formula & symmetry & system & theory & remark & result \\
\hline
wurtzite ZnO & P63mc & F on O's site, charge +1, no free-carrier scattering, 1e20 defects/cm³, averaged over directions & PBEsol (partly with r2SCAN force constants) + T-matrix and Boltzmann transport & the same calculation in r2SCAN missed its lab check on dopants that give free carriers & lattice thermal conductivity at 300 K (with only the defect's mass change) 46.3 W/(m K) \\
clean monoclinic HfO$_2$($\bar{1}$11) & - & ordered monolayer of the sulfonic acid C10H5F17O3S (R-SO3H → RSO3* + H*, R = 1H,1H,2H,2H-perfluorodecyl, H* on a surface anion), 3.44 molecules/nm², 3 per cell & BEEF-vdW on rev-vdW-DF2 geometries & not checked against measurements & reaction energy per molecule (from the uncoated surface and the gas, negative if favourable) -3.15 eV \\
the reaction SiCH3* + H* → CH4* + Si* on Si-terminated CoSi2(111) & - & - & rev-vdW-DF2 & not checked against measurements & reaction energy (each species adsorbed separately) 0.51 eV \\
an O vacancy in amorphous In-Ga-Zn oxide (In:Ga:Zn = 1:1:4) & - & 156-atom sample no. 1, Fermi level at the conduction band minimum, against ½O2 & r2SCAN & a learned potential made the glass; not checked against measurements & formation energy at the most stable site (charge +2) 2.00 eV; formation energy at the most stable site (charge 0) 2.48 eV \\
non-crystalline InGaZnO$_4$ & - & O atom (bonded to 3 In and 1 Zn; 2.42 Å from the defect) at an O vacancy (charge +2; the missing O was bonded to 2 In, 1 Ga and 1 Zn; nearest metals In at 2.3 Å, Zn at 2.4 Å, In at 2.5 Å, Ga at 2.8 Å and Zn at 3.3 Å) & r2SCAN & such values missed their lab check; a learned potential made the glass & quadrupole coupling C_Q of ¹⁷O 2.45 MHz; field-gradient asymmetry η 0.25 \\
amorphous Si$_3$N$_4$ surface with 4.3 NH$_2$ nm⁻² and 4.3 NH nm⁻² & - & reaction N-H* + SiHCl3 → N-SiHCl2* + HCl, surface cell area 1.16 nm² & r2SCAN+rVV10 & not checked against measurements; its edge-sharing tetrahedra may be unusually reactive; one patch of a glass that a learned potential made; the adsorbed by-product has given its proton to another atom; the slab has a lower form & reaction energy (from the separated reactants to the adsorbed products) -0.96 eV; desorption energy of the gaseous product 0.88 eV \\
N diffusion into the Rh(111) surface & - & 1.8 N atoms/nm², from the lowest-energy site within 2.15 Å below the surface to the lowest-energy site at a depth of 2.15–4.3 Å & rev-vdW-DF2 + harmonic transition-state theory & - & log10 of the rate constant in s⁻¹ (200 °C) -14.7; log10 of the rate constant in s⁻¹ (300 °C) -9.9; log10 of the rate constant in s⁻¹ (400 °C) -6.5 \\
SiCl$_2$ on Si-terminated tetragonal MoSi$_2$(112) & - & - & optB88-vdW//rev-vdW-DF2 & the same calculation in rev-vdW-DF2 missed its lab check & adsorption energy (negative if bound) -2.11 eV; formation energy (against HCl(g), SiH4(g) and H2(g)) -2.36 eV \\
vacuum-separated Hf$_{0.5}$Zr$_{0.5}$O$_2$ (101) slab containing 8 cation planes and constructed from the tetragonal structure (space group P42/nmc) & - & indexed on a 3.6 × 3.6 × 5.2 Å cell, Hf and Zr in alternate planes, in-plane lattice relaxed, with areas as cut, bare & r2SCAN+rVV10 & not checked against measurements & lower principal in-plane strain from the bulk's lattice (positive if tensile) -2.79 %; higher principal in-plane strain from the bulk's lattice (positive if tensile) -1.71 %; energy gained by relaxing the in-plane lattice 19.1 meV per cation \\
acidic Sn–O hydrolysis (cluster: Sn(OH)$_3$-OSn(OH)$_3$, model for: SnO$_2$, etchant: aq. H$_3$O⁺) & - & 2 additional explicit water molecules, 1 M etchant, hydrolysis & PBE0-D3(BJ)/SMD//B3LYP-D4 & this method missed its lab check; the metal has fewer neighbors than in many solids, so may react far more easily than its film; the metal may hold too few waters; ωB97M-V's barriers on metals are below measured ones; forms with a further bridge, which can be much lower, were left out & Gibbs energy barrier at 25 °C (largest rise from the reactants or any minimum reached first) 50.6 kJ/mol; log10 of the Eyring rate per bond in s⁻¹ (25 °C, 1 mol/L of etchant) 3.9 \\
N migration (inward) at TaSi$_2$(10$\bar{1}$2) (Si termination) & - & 1.0 N atoms/nm², from the lowest-energy site within 2.15 Å below the surface to the lowest-energy site at a depth of 2.15–4.3 Å & rev-vdW-DF2 + harmonic transition-state theory & not checked against measurements; rough, as the saddle is mainly a motion of other atoms; the saddle leads to a state with a displaced host atom & log10 of the rate constant in s⁻¹ (200 °C) -0.8; log10 of the rate constant in s⁻¹ (300 °C) 1.6; log10 of the rate constant in s⁻¹ (400 °C) 3.4 \\
one Ta atom on free-standing pristine monolayer 1H-NbS2 & - & at the transition state for passing through & rev-vdW-DF2 & - & deformation energy of the sheet 6.33 eV \\